First-principles data

[r2SCAN with HSE06 band edges] La3InO6 (space group Cmc21), indium monovacancy (remark: further charges may be stable): transition level above valence band (+2/+1) = 1.07 eV, transition level below conduction band (+2/+1) = 3.21 eV, transition level above valence band (+1/0) = 1.26 eV, transition level below conduction band (+1/0) = 3.02 eV, transition level above valence band (0/-1) = 1.47 eV, transition level below conduction band (0/-1) = 2.80 eV
[HSE06] diamond cubic Si (space group Fd-3m), Te on Si's site next to a vacancy of Si: transition level above valence band (+1/0) = 0.51 eV, transition level below conduction band (+1/0) = 0.64 eV, transition level above valence band (0/-1) = 0.94 eV, transition level below conduction band (0/-1) = 0.20 eV, transition level above valence band (-1/-2) = 1.05 eV, transition level below conduction band (-1/-2) = 0.09 eV
[HSE06] SrMg2Sb2 (space group P-3m1), aluminum dopant on a magnesium site: transition level above valence band (+1/0) = 1.48 eV, transition level below conduction band (+1/0) = 0.02 eV
[r2SCAN with HSE06 band edges] CuAu-ordered Ga0.5Al0.5As (space group P-4m2), silicon dopant on an aluminum site: transition level above valence band (+1/0) = 1.83 eV, transition level below conduction band (+1/0) = 0.02 eV
[DD-RSH-CAM] ZnSnSbAs (space group Cc), Li on Zn's site: transition level above valence band (0/-1) = 0.01 eV, transition level below conduction band (0/-1) = 0.57 eV
[r2SCAN+rVV10 with HSE06 band edges] galena (PbS) (space group Fm-3m), S vacancy (remark: further charges may be stable): transition level above valence band (+2/0) = 0.65 eV, transition level below conduction band (+2/0) = 0.16 eV
[r²SCAN] zincblende Si0.5Ge0.5 (space group F-43m), fluorine in an interstitial position complexed with fluorine in an interstitial position, ordered arrangement of the alloy atoms (remark: F_i–F_i(0) can rearrange into a lower defect; at or just beyond a band edge in HSE06): transition level above valence band (0/-2) = 0.87 eV
[r2SCAN+rVV10 with HSE06 band edges] CaAs (space group P-62m), As vacancy, site 4h at 1/3 2/3 0.22: transition level above valence band (+1/0) = 0.32 eV, transition level below conduction band (+1/0) = 0.07 eV
[HSE06] InAsSe3 (space group Cmc21), selenium antisite on the indium site (remark: further charges may be stable): transition level above valence band (+1/-1) = 0.64 eV, transition level below conduction band (+1/-1) = 0.58 eV
[HSE06] Zn2SeS (space group R3m), N on S's site: transition level above valence band (0/-1) = 0.10 eV, transition level below conduction band (0/-1) = 2.51 eV
[r2SCAN with HSE06 band edges] 4H-SiC (space group P63mc), yttrium dopant on a carbon site, Wyckoff position 2a (0, 0, 0.19) (remark: further charges may be stable): transition level above valence band (+3/+2) = 1.28 eV, transition level below conduction band (+3/+2) = 1.87 eV, transition level above valence band (+2/+1) = 2.09 eV, transition level below conduction band (+2/+1) = 1.05 eV, transition level above valence band (+1/-1) = 2.62 eV, transition level below conduction band (+1/-1) = 0.52 eV
[r²SCAN] HfSiO4 (space group I41/amd), yttrium dopant on a hafnium site complexed with hydrogen in an interstitial position: transition level above valence band (0/-2) = 4.23 eV